DFT results

| Compound | System | Method | Effective coordination number of Ba | Mean bond length of Ba [Å] | Effective coordination number of Hf | Mean bond length of Hf [Å] | Effective coordination number of Zr | Mean bond length of Zr [Å] |
|---|---|---|---|---|---|---|---|---|
| Ba-doped polar orthorhombic Hf0.5Zr0.5O2 (Pca2₁) with Ba on 6.25% of cation sites and charge-compensating vacancies on 3.12% of O sites | epitaxially strained to the (001) plane of the polar phase at -2% biaxial strain, in its own lowest-energy orientation, single Hf15Zr15Ba2O62 SQS | r²SCAN+rVV10 | 6.7 | 2.612 | 6.6 | 2.125 | 6.4 | 2.137 |